Calculated properties

YCoRu in Imma
functional: r2SCAN
mean Y Bader volume: 14.5 Å³
mean Co Bader volume: 15.4 Å³
mean Ru Bader volume: 20.4 Å³

CaReO₄ in Pbcn
functional: r2SCAN
mean Ca Bader volume: 12.2 Å³
mean Re Bader volume: 9.9 Å³
mean O Bader volume: 14.8 Å³

La₂Ir in Pnma
functional: r2SCAN
mean La Bader volume: 31.7 Å³
mean Ir Bader volume: 37.9 Å³

Ca₃Pd₄In₄ in Immm
functional: r2SCAN
mean Ca Bader volume: 14.5 Å³
mean Pd Bader volume: 27.1 Å³
mean In Bader volume: 23.4 Å³

PdIrBr₆ in C2/m
functional: r2SCAN+rVV10
mean Pd Bader volume: 17.5 Å³
mean Ir Bader volume: 16.0 Å³
mean Br Bader volume: 30.1 Å³

La3Fe in P-1
functional: r2SCAN
mean La Bader volume: 33.5 Å³
mean Fe Bader volume: 23.1 Å³

Au₂GaGe in R3m
functional: r2SCAN
mean Au Bader volume: 23.2 Å³
mean Ga Bader volume: 14.3 Å³
mean Ge Bader volume: 16.4 Å³

Sr₂YbSbO₆ in P2₁/c
functional: r2SCAN
mean Sr Bader volume: 16.5 Å³
mean Yb Bader volume: 11.7 Å³
mean Sb Bader volume: 8.8 Å³
mean O Bader volume: 14.1 Å³

Sc6MgNi5 in Cmmm
functional: r2SCAN
mean Sc Bader volume: 11.6 Å³
mean Mg Bader volume: 7.9 Å³
mean Ni Bader volume: 24.2 Å³

ZrNbCu₂Sn₄ in P4mm
functional: r2SCAN
mean Zr Bader volume: 15.9 Å³
mean Nb Bader volume: 17.4 Å³
mean Cu Bader volume: 14.5 Å³
mean Sn Bader volume: 23.1 Å³

Ca4PbS5 in C2/m
functional: r2SCAN
mean Ca Bader volume: 13.5 Å³
mean Pb Bader volume: 23.7 Å³
mean S Bader volume: 32.3 Å³

quaternary Heusler VCoRuSi
functional: r2SCAN
mean V Bader volume: 8.9 Å³
mean Co Bader volume: 11.2 Å³
mean Ru Bader volume: 16.6 Å³
mean Si Bader volume: 12.0 Å³

Ba₆PS₂I₃ in C2/m
functional: r2SCAN+rVV10
mean Ba Bader volume: 29.9 Å³
mean P Bader volume: 42.8 Å³
mean S Bader volume: 37.4 Å³
mean I Bader volume: 51.1 Å³

NaC₃H₂O₃N₃·H₂O in P1̄
functional: r2SCAN+rVV10
mean Na Bader volume: 8.3 Å³
mean C Bader volume: 3.9 Å³
mean O Bader volume: 17.8 Å³
mean N Bader volume: 13.3 Å³
mean H Bader volume: 2.1 Å³

La₃Sc in C2/m
functional: r2SCAN
mean La Bader volume: 35.6 Å³
mean Sc Bader volume: 27.9 Å³

C24H20N2O10Pb2 in P-1
functional: r2SCAN+rVV10
mean N Bader volume: 16.0 Å³
mean H Bader volume: 5.7 Å³
mean Pb Bader volume: 23.9 Å³
mean C Bader volume: 8.7 Å³
mean O Bader volume: 16.2 Å³

Nd2MoTe4O14 in P-1
functional: r2SCAN
mean Nd Bader volume: 15.9 Å³
mean Mo Bader volume: 11.2 Å³
mean Te Bader volume: 19.6 Å³
mean O Bader volume: 15.5 Å³

HfSnMoO₆ in P4₂nm
functional: r2SCAN
mean Hf Bader volume: 10.0 Å³
mean Sn Bader volume: 10.0 Å³
mean Mo Bader volume: 10.7 Å³
mean O Bader volume: 13.0 Å³

Ba₃SrMg₄F₁₆ in Cm
functional: r2SCAN
mean Ba Bader volume: 23.1 Å³
mean Sr Bader volume: 17.3 Å³
mean Mg Bader volume: 4.5 Å³
mean F Bader volume: 14.8 Å³

IrAgBi₆ in C2/m
functional: r2SCAN+rVV10
mean Ir Bader volume: 24.1 Å³
mean Ag Bader volume: 22.2 Å³
mean Bi Bader volume: 32.2 Å³

V₂CoIr in P4/mmm
functional: r2SCAN
mean V Bader volume: 9.6 Å³
mean Co Bader volume: 12.4 Å³
mean Ir Bader volume: 19.3 Å³

RhPd14Cu in Amm2
functional: r2SCAN
mean Rh Bader volume: 15.0 Å³
mean Pd Bader volume: 15.0 Å³
mean Cu Bader volume: 11.3 Å³

Co₃Pt in Pmmn
functional: r2SCAN
mean Co Bader volume: 10.2 Å³
mean Pt Bader volume: 17.3 Å³

UOICl in R3m
functional: r2SCAN+rVV10
mean U Bader volume: 18.0 Å³
mean O Bader volume: 11.6 Å³
mean I Bader volume: 39.7 Å³
mean Cl Bader volume: 29.2 Å³